{"compound": "4H-SiC", "system": "substitutional Mg impurity at the Si site, 4H polytype, charge -1, spin 1/2, on the quasi-cubic site of Si, about Cs symmetry, nucleus: C with 4 Si at 1.88 to 1.90 Å, 2.88 Å from the atom with the most spin, mean of 2 alike", "method": "HSE", "A_iso(¹³C) [MHz]": 12.0, "dipolar part of the ¹³C hyperfine interaction, (A∥ − A_iso)/2 [MHz]": 7.04, "site spin magnetisation (Voronoi-cell integration) [electrons]": 0.062, "PAW-sphere s spin population of the atom [electrons]": 0.003, "p contribution to the site's PAW-sphere spin magnetisation [electrons]": 0.037}